Calculations on an O atom (bonded to 4 In; 2.87 Å from the defect) at an O vacancy holding two H (charge 0; as two H on metals; the missing O was bonded to 3 In; nearest metals In at 1.7 Å, In at 2.3 Å, In at 2.3 Å, In at 3.1 Å and In at 3.6 Å) in a-In–Ga–Zn–O with cation ratio In:Ga:Zn = 10:1:1 with r2SCAN meta-GGA (remark: not checked against measurements; a learned potential made the glass; with the core hole its sign may differ) yield an O 1s binding energy shift in the initial-state approximation, relative to the O mean in the pristine film of -0.20 eV and an initial-state ΔBE(O 1s) vs. the same atom without the defect of -0.04 eV.